Computed values

PBEsol predicts that the band of the torsion of OH bonded to Si (mixed with the bend of OH bonded to Hf; one mode per cell) at the reacting site after the step O-Hf(C5H5)(OH)2* + H2O → O-Hf(OH)3* + CpH (earlier: HfCp(NMe2)3 binds at O-H and loses NMe2 as HNMe2, then H2O replaces the grafted group's NMe2 with OH, releasing HNMe2 (twice)) on α-cristobalite SiO2(101) with 4.9 single silanols per nm² (1.6 nm² cell) (remark: such values missed their lab check in r2SCAN+rVV10; the product may have lower forms) has a harmonic wavenumber of 980 cm^-1. RPBE on r²SCAN geometries gives vacancy-mediated migration of osmium in RuTi (space group Pm-3m) (at a Ti lattice site with a paired Ti vacancy, rich limits bounded by the pure elements or by spontaneously forming vacancies, no competing compounds included) (remark: the same calculation in r2SCAN missed its lab check; may not be converged with the cell's size; an upper bound; diffusion in real samples may be far faster) an activation energy of diffusion with equilibrium vacancies, Ru-rich of 4.40 eV and an activation energy of diffusion with equilibrium vacancies, Ti-rich of 5.89 eV. r²SCAN+rVV10 with HSE06 band edges + a polaron self-interaction correction predicts that Sr on Mg's site in MgZnSe2 (space group P-4m2) (an ordered alloy, in the growth that favours it most, with chemical potentials relative to the elements of -3.08 eV for Sr and -1.29 eV for Mg) (remark: not converged with the cell's size; not checked against measurements) has a formation energy at the VBM for charge state +1 of 1.31 eV. r²SCAN+rVV10 predicts that a wurtzite AlN(0001) thin-film capacitor with its top and bottom Pt(111) electrodes shorted together (8 cation planes thick, fcc Pt strained to fit the film, single domain, with 1/3 O added for each outermost cation at its top interface, polarized away from the top interface, at the interface that the polarization points away from) (remark: not checked against measurements; an electrode reconstructed; an interface reacted) has a N_contacts/A for N(film)–Pt(electrode) of 24.0 per nm², a shortest N(film)–Pt(electrode) distance of 1.94 Å, an avg. contact length, film N to electrode Pt of 2.03 Å, a N_contacts/A for Al(film)–Pt(electrode) of 4.0 per nm², a shortest Al(film)–Pt(electrode) distance of 2.73 Å and an avg. contact length, film Al to electrode Pt of 2.73 Å. PBEsol on r²SCAN+rVV10 geometries predicts that a shorted metal-ferroelectric-metal structure of Pca2_1 ZrO2(111) with Ru(0001) as top and bottom electrodes (6 cation planes thick, hcp Ru strained to fit the film, abrupt single-domain model, polarization counted from cubic fluorite, with 1/2 O removed and 1/2 F added for each outermost cation at its top interface, at the bottom electrode) (remark: the same calculation in r2SCAN+rVV10 missed its lab check; includes any change in the interface's bonding) has a change in electron barrier height on polarisation reversal (pointing away from the electrode minus towards it) of -0.25 eV. rev-vdW-DF2 predicts that RhH(PF3)4(ads) on CO-precovered Rh(111) with a CO areal density of 5.7 × 10^14 cm⁻² (in-plane cell area 1.57 nm²) has a nearest-neighbor distance from adsorbate Rh to surface Rh of 2.85 Å, a shortest P–Rh bond length between adsorbate and surface of 2.30 Å, a shortest F–Rh bond length between adsorbate and surface of 2.38 Å, a shortest H–Rh bond length between adsorbate and surface of 1.77 Å, a maximum Rh-P bond length within the adsorbate of 2.42 Å and a maximum F-P bond length within the adsorbate of 1.67 Å. r²SCAN+rVV10 gives Cl2 on fluorinated bixbyite In2O3(111) (3.4 bridging F/nm²) (not dissociated, surface concentration 0.56E14 cm-2) a shortest bond from adsorbate Cl to surface In of 2.81 Å and a maximum adsorption-induced Cl–Cl bond length change of 0.038 Å. r2SCAN predicts that migration of the fluorine interstitial in MoN (space group Pnma) (2D migration within the (100) plane, highest saddle point, F with 2 Mo + 4 N neighbours, host N relaxed off-site) (remark: rough, from a coarse k-mesh) has a trace of the relaxation volume tensor of 13.9 Å3. r2SCAN gives an O atom (bonded to 2 In and 2 Zn; 2.73 Å from the defect) at an O vacancy with one H 3.7 Å away (charge +1; as H on metal; the missing O was bonded to 3 In and 2 Zn; the metals nearest to the vacant site are Zn at 2.2 Å, In at 2.2 Å, In at 2.3 Å, In at 2.5 Å and Zn at 2.5 Å) in amorphous InGaZnO_x (In/Ga/Zn molar ratio 2/1/3) (remark: such values missed their lab check; a learned potential made the glass) a ¹⁷O C_Q of 2.90 MHz and an electric-field-gradient (EFG) asymmetry η of 0.86. RPBE on rescaled rev-vdW-DF2 geometries predicts that O out-diffusion at the Ir(111) surface (adsorbed oxygen at 5.2 atoms per nm² (3 per cell), only the most loosely bound atom below the surface, moving from its most favorable site between 2.15 and 4.3 Å deep to the most favorable one at most 2.15 Å deep) (remark: not checked against measurements; not the effective barrier, as the route passes a lower minimum that would trap the atom) has an ETS − EIS without zero-point energy of 1.78 eV. r²SCAN on r²SCAN+rVV10 geometries gives a surface Zr atom (bonded to 6 O, and to N of the adsorbate; 1.6 Å below the adsorbate-free surface's top heavy atom) beside intact adsorbed N2H4 on surface-hydroxylated m-ZrO2(-111) (4.5 OH_br/nm²) (at a coverage of 0.75/nm²) an initial-state Bader charge of Zr (no core hole) of 2.65 e and a Q_Bader of Zr (final state, incl. core-hole charge) of 2.70 e. RPBE//r²SCAN+rVV10 gives the reaction PCl3(g) → PCl2* + Cl* (dissociative adsorption) at the two atoms of one dimer (bare Si and bare Si) on otherwise H-covered Si(001)-2×1 (2.36 nm² cell) (remark: not checked against measurements) an adsorption energy prior to reaction (negative values indicate binding) of 0.00 eV and an E(product) − E(separated reactants) of -2.09 eV. HSE06 predicts that Mo on Si's site in 4H-SiC (space group P63mc) (4H polytype, charge -1, spin 3/2, on the quasi-cubic site of Si, about Cs symmetry, nucleus: Si with 4 C at 1.85 to 1.91 Å, 3.06 Å from the atom with the most spin, mean of 3 alike) (remark: the isotropic part lacks core polarization) has a Si-29 contact hyperfine constant of -17.0 MHz and an anisotropic ²⁹Si hyperfine constant b (A∥ = a + 2b) of -0.93 MHz. rev-vdW-DF2//r²SCAN+rVV10 gives the reaction O-In(NMe2)2* + H2O → O-In(NMe2)(OH)* + HNMe2 (co-reactant's ligand exchange; following O-H* + In(NMe2)3 → O-In(NMe2)2* + HNMe2; the grafted In is bonded to one O and two OH of the surface) on hydroxylated β-Ga2O3(010) with 5.8 terminal and 5.8 bridging OH/nm² (A = 1.37 nm² per surface cell) (remark: r2SCAN+rVV10 missed its lab check on barriers; a barrierless path may exist; a higher saddle may lie on the way; other bonds change too; the path ends above the lowest product, and the step's own rise may be far lower; the saddle covers only a later part of the step) an energetic span δE, max(Ej − Ei) with state j after state i, desorption included of 1.06 eV. r²SCAN+rVV10 gives the band of the symmetric C-H stretch of CH3 bonded to C (one mode per cell) at the reacting site after the step EtSH → SEt* + H* (EtSH dissociates at a bond to H) on bare Co(0001) surface (in-plane cell area of 0.8 nm²) (remark: not checked against measurements; the product may have lower forms) a surface-normal component of the infrared intensity per cell of 1.3 km/mol. HISS predicts that a Si vacancy near the interface of nitrided SiO2 on Si0.75Ge0.25(110) strained to Si (2.7 Å from interface 1 on the Si0.75Ge0.25 side, at a site with 2 Ge and 2 Si nearest neighbours) (remark: one site in one model; a nearby site is lower; a lower state of another sort isn't counted; the defect moves or rebonds away from this site; includes a wider rearrangement of the stack; its rebonding leaves an atom further out short of a bond; not converged with the cell's size; the same calculation in HSE06 missed its lab check) has a spacing of the (q/q−1) and (q+1/q) charge transition levels, U_eff = ε(q/q−1) − ε(q+1/q), at q = +1 of 0.60 eV and a spacing of the (q/q−1) and (q+1/q) charge transition levels, U_eff = ε(q/q−1) − ε(q+1/q), at q = 0 of 0.68 eV. r2SCAN predicts that Li on Ti's site in amorphous Ru50Ti50 (mean over sites) (remark: not checked against measurements; a learned potential made the glass; only 1 site gave a value) has a substitution energy relative to bulk Li and bulk Ti of 1.45 eV. PBE0-D3(BJ)/SMD//B3LYP-D4 gives the aqueous reaction Si(OH)3-OH + H3PO4 (Si-O bond cleavage) (no further explicit waters, etchant at 1 mol/L, an alternative to the lowest path found, associative path) (remark: this method missed its lab check) an activation free energy at 25 °C (largest rise from the reactants or any earlier minimum) of 56.2 kJ/mol. HSE06 gives a nearest-neighbor N_O–Sr_Hf pair in polar orthorhombic HfO2 (space group Pca2_1) (charge 0, spin 1/2, on the O site with 3 Hf at a mean 2.10 Å, about C1 symmetry, nucleus: Hf with 6 O at 1.99 to 2.25 Å and 1 N at 2.16 Å, 2.16 Å from the atom with the most spin) (remark: the electron may be partly the host's own; the isotropic part lacks core polarization) a ¹⁷⁷Hf A-tensor eigenvalue of smallest magnitude of -14.3 MHz, a ¹⁷⁷Hf HFC principal value Aii (second largest in magnitude) of -14.5 MHz and a principal component of A(¹⁷⁷Hf) with the largest absolute value of -15.8 MHz. HSE06 gives an O vacancy with Mg in place of Hf beside it near the interface of monoclinic HfO2(001) on amorphous SiO2 (within monoclinic HfO2, 0.2 Å away from interface no. 1) (remark: one site in one model) a total spin moment in charge state +1 of 1 μB and a maximum Hirshfeld spin moment on a single atom (O), charge state +1 of 0.82 μB. PBEsol on r²SCAN geometries predicts that vacancy-mediated migration of iridium in RhSi (space group Pnma) (replacing rhodium, paired with a rhodium vacancy, b the shortest and c the longest axis) (remark: the same calculation in r2SCAN missed its lab check) has a diffusion activation energy at constant vacancy concentration of 2.89 eV. transition-state theory on r²SCAN+rVV10 predicts that the reaction OH* + H* → O* + H2(g) (elimination from an adsorbed fragment; the group's H leaves with the other site's H) at two neighbouring top atoms (In-OH and In-H) on H-passivated InN(0001), except at the reaction site (3/4 ML H, 1.30 nm² supercell) (remark: not checked against measurements; the surface rearranged as it relaxed) has a base-10 logarithm of the barrier-crossing rate constant in s⁻¹ at 400 °C of 3.3, a base-10 logarithm of the barrier-crossing rate constant in s⁻¹ at 550 °C of 5.0 and a base-10 logarithm of the barrier-crossing rate constant in s⁻¹ at 700 °C of 6.2. HSE06 on r²SCAN geometries predicts that an O atom (bonded to 3 In; 1.84 Å from the defect) at interstitial H (charge +1; as a hydroxyl; nearest metals In at 2.5 Å, In at 2.6 Å, In at 2.7 Å, In at 2.7 Å and Ga at 3.2 Å) in amorphous indium gallium oxide with an atomic In:Ga ratio of 2:1 (remark: such values missed their lab check; a learned potential made the glass) has a ¹⁷O C_Q of 4.54 MHz. r²SCAN molecular dynamics gives one impact of a neutral 25 eV Kr atom on bare Cu(111) surface (perpendicular incidence, nominal impact point 0.1 Å from the topmost Cu, incidence axis 0.10 Å from Cu in the top layer and 1.36 Å from Cu 2.1 Å below that layer, Ts = 0 K, depth zero at the host's topmost atom and increasing into the bulk) (remark: one trajectory, not a mean) an E_kin of the projectile at 78 fs of 0.13 eV, an E_kin of the projectile at 121.3 fs of 0.45 eV, an E_kin of the projectile at 206.9 fs of 0.73 eV, an E_kin of the projectile at 331.8 fs of 0.75 eV, an E_kin of the projectile at 459 fs of 0.64 eV and an E_kin of the projectile at 542.7 fs of 0.57 eV. r²SCAN molecular dynamics predicts that the recoil ejection of MoCl from the surface of Cl-doped ML MoS2, 8.6 nm⁻² of Cl on S sites (outward-normal kick to the whole MoCl group incl. shared ligands, 3 Mo-S, 2 Mo-Cl and 2 Cl-Mo bonds to the surface, Mo 1.97 Å below the highest atom, 1.40 nm² cell, 0 K, one trajectory, 12.84 eV recoil) has a potential energy gain after 13.7 fs of 3.13 eV, a potential energy gain after 27.91 fs of 5.59 eV, a potential energy gain after 47.71 fs of 6.82 eV, a potential energy gain after 68.32 fs of 7.35 eV, a potential energy gain after 92.84 fs of 7.56 eV and a potential energy gain after 117.77 fs of 7.71 eV. HSE06 at r²SCAN's lattice gives Ge on C's site next to O on C's site in C (space group Fd-3m) (charge -1, C1 symmetry) a length of the defect's O-C bond of 1.300 Å. r2SCAN gives defect complex of an oxygen vacancy and an added nitrogen atom near the a-SiO2/a-InGaZnO4 heterointerface (model 2) (1.2 Å from interface 1 on the amorphous InGaZnO4 side) (remark: one site in one model; the defect moves or rebonds away from this site; a nearby site is lower; a lower state of another sort isn't counted; a lower structure may be missing; an unsure charge correction; its depth differs with its charge; not checked against measurements) an energy change on passivation, atoms exchanged with N2 molecules, Fermi level at midgap of amorphous InGaZnO4 (negative if exothermic) of 1.13 eV and an energy change on passivation from NH3, evolving 3/2 H2, with the Fermi level at midgap of amorphous InGaZnO4 (exothermic < 0) of 2.12 eV. r²SCAN+rVV10//rev-vdW-DF2 gives the dissociation step *Hf(NH3)F3 → *HfF3 + *NH3 on the (100) facet of HfN terminated by both Hf and N (remark: this method puts whole depositions too far uphill) an energy change of the surface reaction, each species adsorbed on its own of -0.17 eV. rev-vdW-DF2 predicts that F on S's site beside a vacancy of S across the layer in free-standing monolayer 2H-WS2 (remark: the same atoms are lower as another defect; a lower bound, as the guest's own compounds aren't counted; not checked against measurements) has a neutral defect formation energy (W-rich, F from F2 gas) of 0.18 eV and a neutral defect formation energy (S-rich, F from F2 gas) of 2.67 eV. harmonic transition-state theory on r²SCAN+rVV10//rev-vdW-DF2 gives the reaction SiH2I2* → SiH2I* + I* on Si-terminated C54-TiSi2(111) precovered with 3.9 (Cp) per nm² (in-plane cell area 1.82 nm²) (remark: the same calculation in rev-vdW-DF2 missed its lab check on clean surfaces' barriers; the layer has a lower arrangement that the search missed; the barrier may be far too high, as the top wasn't joined to the reactant; any barrier to entering the layer is left out; no saddle, as the path falls straight to the products) a decadic logarithm of the reactive sticking coefficient at 300 °C in the absence of blocking by the layer of -8.1. PBEsol on r²SCAN+rVV10 geometries predicts that a suspended 6-cation-layer-thick TiO2 membrane cut parallel to the (101) plane of anatase (I41/amd) (2×1 cell, bare, 1 Y_Ti + 1 H_i per 39 Å² cell, dopants in the second cation layer) (remark: the same calculation in r2SCAN+rVV10 missed its lab check) has an energy change on moving Y from the middle of the film to this layer (negative if favorable) of -0.080 eV per Y. optB88-vdW on rev-vdW-DF2 geometries gives an ordered monolayer of the amine C12H27N (R-NH2 → RNH2*, R = dodecyl) on bare tetragonal SrTiO3(001), TiO2-ended (surface density 4.95 molecules per nm², 3 in each cell) (remark: not checked against measurements) an energy change per molecule on reaction of the gas with the uncoated surface (negative if energy is released) of -2.45 eV.